With binary-encounter-Bethe (BEB) theory on Hartree-Fock orbitals with an ωB97M-V threshold, we obtain for gaseous SH(NMe2) (name: (dimethylamido)hydridosulfur) (remark: not checked against measurements) an electron-impact ionization rate constant (Maxwellian EEDF, Te = 2 eV) of 3.8e-16 m³/s, an electron-impact ionization rate constant (Maxwellian EEDF, Te = 3 eV) of 2.7e-15 m³/s, an electron-impact ionization rate constant (Maxwellian EEDF, Te = 5 eV) of 1.6e-14 m³/s and an electron-impact ionization rate constant (Maxwellian EEDF, Te = 10 eV) of 8.1e-14 m³/s.
With optB88-vdW//rev-vdW-DF2, we obtain for CH3CHCHCH2 adsorbed on Ru(10-11) (remark: the same calculation in rev-vdW-DF2 missed its lab check) an E_f (vs. CH4(g), H2(g)) of 1.92 eV.
With ωB97M-V//ωB97X-D3(BJ), we obtain for the electron-induced dipolar dissociation of gaseous TeBr4 into Br⁻ and TeBr3⁺ (remark: not checked against measurements) a thermodynamic threshold (T = 0 K) of 6.04 eV.
With PBE0-D3(BJ)//ωB97X-D3(BJ), we obtain for the encounter complex for gas-phase conversion of Al(CH3)2Cl and Al(C2H5)3 into Al(C2H5)(CH3)Cl and Al(C2H5)2(CH3) by ligand exchange (2S+1 = 1) (remark: not checked against measurements) an enthalpy relative to the separated reactants at 298 K of -110.1 kJ mol⁻¹.
Calculations on BF3 adsorbed on H-terminated 4H-SiC(0001), with one H on each top Si atom (molecularly adsorbed at 1.02 per nm²) with RPBE-D3//r2SCAN+rVV10 (remark: not checked against measurements) yield an adsorption energy, negative when adsorption is favourable of -0.14 eV.
Calculations on the In + Ta system (two neutral atoms in free space) (lowest-energy spin-unrestricted solution found) with scalar-relativistic Hartree-Fock (remark: unlike r2SCAN's) yield a net number of unpaired electrons at 0.6 Å of 4, a net number of unpaired electrons at 0.8 Å of 4, a net number of unpaired electrons at 0.9 Å of 4 and a net number of unpaired electrons at 1.8 Å of 6.
Calculations on the Al(CH3)2Cl adsorbate on Ni(111) with detailed balance with unit sticking on rev-vdW-DF2 (remark: this method missed its lab check on binding energies; a bond is so stretched that an adsorbate may be little more than its pieces; a pose with a barely broken bond is lower; some starts fell apart, so it may be short-lived) yield a log10 k_des (s⁻¹) at 200 °C of 1.6, a log10 k_des (s⁻¹) at 300 °C of 4.3 and a log10 k_des (s⁻¹) at 400 °C of 6.1.
With rev-vdW-DF2 with HSE06 band edges, we obtain for Ba on Zr's site in ZrO2 (P42/nmc) (with the pure elements as reservoirs) (remark: not checked against measurements) a defect formation energy at mid-gap of 5.19 eV and a lowest-formation-energy charge state at midgap of -2 e.